DFT results

formula, space group, theory, compression modulus [GPa], expt.
trigonal TiO2 (titanium oxide), P3121, r²SCAN, 7, "TiO2 (phase not stated): bulk modulus = 203 GPa (adiabatic, with K' = 4.9, shock compression)"
tetragonal Ta-Nb compound Ta5Nb2, I4/mmm, r²SCAN, 195, -
hexagonal Zr6PdAs2 (zirconium palladium arsenide), P-62m, r²SCAN, 130, -
Sb(TeO3)Cl, Pnma, r2SCAN+rVV10, 35, -
tetragonal MgInAlO4 (magnesium indium aluminum oxide), P4122, r²SCAN, 182, -
hexagonal Ag-Zn compound AgZn3, P-6m2, r²SCAN, 98, -
cubic CsY(SeO3)2, Pa-3, r²SCAN, 37, -
FeCoSi2, P21, r²SCAN, 234, -
hexagonal Zr-Zn-Sn compound Zr6ZnSn2, P-62m, r²SCAN, 111, -
MgFe4Al8, I4/mmm, r²SCAN, 108, -
tetragonal Sc-Pt-Zn compound Sc5PtZn4, P4/mmm, r²SCAN, 92, -
rhombohedral LaZnAsN, R3m, r²SCAN, 77, -
monoclinic Mg-Cu-Au compound MgCu2Au8, C2/m, r²SCAN, 143, -
C7H12N2O3, P-1, r2SCAN+rVV10, 14, -
triclinic MgCo5MnO12 (magnesium cobalt manganese oxide), P1, r2SCAN+U+rVV10, 97, -
Sr3ZnAl4, Pmmn, r²SCAN, 38, -
triclinic C15H9BrN2O, P-1, r2SCAN+rVV10, 13, -
monoclinic CoPSe, P21/c, r²SCAN, 139, -
tetragonal LaIrIn2Te (lanthanum iridium indium telluride), P4/mmm, r2SCAN+rVV10, 75, -
orthorhombic K4EuP2S8, Ibam, r2SCAN+rVV10, 26, -
rhombohedral V-W-Mo compound V2WMo2, R-3m, r²SCAN, 252, -
Ti2Pd3Au6, C2/m, r²SCAN, 173, -
orthorhombic LaFe2GeC, Cmcm, r²SCAN, 107, -
Y2Pd3ZnGa4, P-4m2, r²SCAN, 111, -
monoclinic C3H5Cl3MnN2, C2/c, r2SCAN+rVV10, 18, -
tetragonal Ni12Al3Sb (nickel aluminum antimonide), P4/mmm, r²SCAN, 198, -
YIrP, I41md, r²SCAN, 157, -
monoclinic PdGeTeS2, C2/m, r2SCAN+rVV10, 27, -
ZrP2Se6, R3, r2SCAN+rVV10, 18, -
hexagonal Ce3(BO3)2Cl3, P63/m, r2SCAN+U, 67, -
tetragonal Cu4TiS4 (copper titanium sulfide), I-42m, r²SCAN, 84, -
tetragonal Sr3Fe2RuO9 (strontium iron ruthenium oxide), P4/mmm, r2SCAN+U, 162, -